[r2SCAN+rVV10] planar-constrained hexagonal h-AlN with 8.33% of the cations replaced by Ca and 8.33% by Hf, pinned to the wurtzite polymorph's (0001) surface mesh, biaxial in-plane strain of +2%, cation disorder from a single Al40Ca4Hf4N48 SQS (remark: not checked against measurements): a-axis length = 3.267 Å, lattice constant c = 4.437 Å
[r²SCAN] zinc blende AlN with Be on 16.7% of the cation sites and Si on 16.7% of the cation sites, stress-free, one quasi-random Al32Be8Si8N48 cell (remark: not checked against measurements): a-axis length = 4.276 Å
[GGA-PBEsol] B1-phase GaN with Mg occupying 6.25% and W occupying 2.08% of cation sites, stress-free, Ga44Mg3WN48 SQS supercell, one configuration (remark: not checked against measurements): a-axis length = 4.234 Å
[r2SCAN+rVV10] Na/F co-doped SrHfO3 perovskite (1 Na replacing Sr and 1 F replacing O per 8 f.u.), lowest in energy of the configurations tested, no applied stress, space group Pm, referred to pseudocubic axes a ≤ b ≤ c (remark: not checked against measurements): unit-cell dimension a = 4.063 Å, unit-cell dimension b = 4.073 Å, lattice parameter c = 4.074 Å, formula unit volume V_fu = 67.41 Å3, mean angle subtended at a shared anion by adjacent octahedral cations = 157.1 °, maximum deviation of the cell angles from 90° = 0.3 °
[r2SCAN+rVV10] planar-constrained hexagonal h-AlN with 2.08% of the cations replaced by Li and 4.17% by Ti, stress-free, Al45Ti2LiN48 SQS supercell, one configuration (remark: not checked against measurements): a-axis length = 3.299 Å, lattice constant c = 4.144 Å
[GGA-PBEsol] planar-constrained hexagonal h-AlN with 16.7% of the cations replaced by Mg and 16.7% by Ti, pinned to the wurtzite polymorph's (0001) surface mesh, biaxial in-plane strain of -2%, cation disorder from a single Al32Mg8Ti8N48 SQS (remark: not checked against measurements): a-axis length = 3.129 Å, lattice constant c = 4.494 Å
[r²SCAN] Cr-doped layered hexagonal GaN (25% of cation sites, layers held flat), stress-free, Ga36Cr12N48 SQS supercell, one configuration (remark: not checked against measurements; an electronic state is unsure): a-axis length = 3.369 Å, lattice constant c = 4.471 Å
[DFT-LDA] rutile TiO2 with 1 Gd for Ti and 1 F for O in 16 formula units, lowest arrangement found, stress-free, space group Cm, the ideal rutile cell's axes a ≤ b (remark: not checked against measurements; the rutile cell can't hold a distortion that may lower it): unit-cell dimension a = 4.569 Å, unit-cell dimension b = 4.569 Å, lattice parameter c = 2.973 Å, formula unit volume V_fu = 31.02 Å3, maximum deviation of the cell angles from 90° = 0.9 °
[DFT-LDA] orthorhombic Pca2_1 ZrO2 with Y and Gd on 3.12% and 3.12% of the cation sites and compensating V_O on 1.56% of the O sites, stress-free, Zr30YGdO63 SQS supercell, one configuration (remark: not checked against measurements): a-axis length = 5.223 Å, cell length b = 5.032 Å, lattice constant c = 5.061 Å
[DFT-LDA] layered hexagonal (held flat) GaN with In on 8.33% of the cation sites, clamped to the wurtzite phase's (0001) plane at -3% biaxial strain, one quasi-random Ga44In4N48 cell (remark: not checked against measurements): a-axis length = 3.086 Å, lattice constant c = 5.854 Å
[DFT-LDA] B1-phase Al0.75Sc0.25N with Zn occupying 4.17% and Zr occupying 4.17% of cation sites, stress-free, Al32Sc12Zr2Zn2N48 SQS supercell, one configuration (remark: not checked against measurements): a-axis length = 4.176 Å
[r²SCAN] layered hexagonal (held flat) GaN with Mg on 25% of the cation sites and Sn on 25% of the cation sites, stress-free, one quasi-random Ga24Mg12Sn12N48 cell (remark: not checked against measurements): a-axis length = 3.479 Å, lattice constant c = 4.639 Å
[GGA-PBEsol] zinc-blende Al0.67Sc0.33N co-doped with 8.33% Zn on the cation sublattice and 8.33% O on the anion sublattice, stress-free, Al28Sc16Zn4N44O4 SQS supercell, one configuration (remark: not checked against measurements): a-axis length = 4.545 Å
[GGA-PBEsol] polar orthorhombic (Pca21) Hf0.25Zr0.75O2 with Mg on 6.25% of the cation sites and compensating vacancies on 3.12% of the O sites, stress-free, one quasi-random Zr23Hf7Mg2O62 cell (remark: not checked against measurements): a-axis length = 5.219 Å, cell length b = 5.049 Å, lattice constant c = 5.080 Å
[r2SCAN+rVV10] B3-type AlN with Fe at 4.17% cation-site occupancy, stress-free, Al46Fe2N48 SQS supercell, one configuration (remark: not checked against measurements): a-axis length = 4.372 Å
[GGA-PBEsol] ZnSe (F-43m): unit cell dimension a = 5.637 Å [experiment: a = 5.66 Å (cF8)]
[GGA-PBEsol] Ti-alloyed polar Pca2₁ Hf0.75Zr0.25O2 with Ti on 6.25% of cation sites, stress-free, Hf23Zr7Ti2O64 SQS supercell, one configuration (remark: not checked against measurements): a-axis length = 5.225 Å, cell length b = 5.006 Å, lattice constant c = 5.034 Å
[GGA-PBEsol] zinc blende ZnO with Zr on 2.08% of the cation sites and compensating vacancies on 2.08% of the cation sites, stress-free, one quasi-random Zn46ZrO48 cell (remark: not checked against measurements): a-axis length = 4.558 Å
[DFT-LDA] rock salt GaN with Mg on 16.7% of the cation sites and Sn on 16.7% of the cation sites, stress-free, one quasi-random Ga32Mg8Sn8N48 cell (remark: not checked against measurements): a-axis length = 4.275 Å
[r²SCAN] cubic (B1) ZnO with 4.17% Na on the cation sublattice and 2.08% compensating vacancies on the O sublattice, stress-free, Zn46Na2O47 SQS supercell, one configuration (remark: not checked against measurements): a-axis length = 4.277 Å
[r²SCAN] hexagonal IrAl3 (P63/mmc), structure type: Na3As: unit cell dimension a = 4.267 Å, lattice parameter c = 7.737 Å [experiment: c = 7.756 Å (Na3As type)]
[r2SCAN+rVV10] Ca-Ge codoped zincblende AlN with 16.7% and 16.7% of the cations replaced, respectively, stress-free, Al32Ca8Ge8N48 SQS supercell, one configuration (remark: not checked against measurements): a-axis length = 4.514 Å
[GGA-PBEsol] rock salt Al0.67Sc0.33N with Ca on 8.33% of the cation sites and Si on 8.33% of the cation sites, stress-free, one quasi-random Al24Sc16Si4Ca4N48 cell (remark: not checked against measurements): a-axis length = 4.274 Å
[GGA-PBEsol] planar-constrained hexagonal h-AlN with 4.17% of the cations replaced by Be and 4.17% by Zr, stress-free, Al44Be2Zr2N48 SQS supercell, one configuration (remark: not checked against measurements): a-axis length = 3.307 Å, lattice constant c = 4.186 Å